First-principles data

| Crystal | Symmetry | Method | Result |
|---|---|---|---|
| GaNi8Co12Mg2B6 | Fm-3m, No. 225 | r2SCAN meta-GGA | formation energy -0.20 eV atom⁻¹ |
| CuCaSrLi2PN4 | P21, No. 4 | HSE06 hybrid DFT | computed minimum vertical gap between the valence and conduction bands 3.38 eV; computed band gap including spin-orbit coupling 3.02 eV; density 3.92 g/cm3; ΔE vs. competing phases 79 meV/atom |